Calculated properties

bare Cu(111), surface Cu atom (bonded to 9 Cu, and to B of the adsorbate; level with the adsorbate-free surface's top heavy atom; one of 2 alike) beside the adsorbed product of the step BH3 → BH2* + H*, coverage 1.14 per nm² by PBEsol ΔSCF on r2SCAN+rVV10 geometries (remark: its lab check passed, but had no case like this; the product may have lower forms) => Cu 2p3/2 binding energy (referenced to the Fermi level, calibrated to one measured line) 932.83 eV, ΔEB(Cu 2p3/2) relative to the substrate line 0.02 eV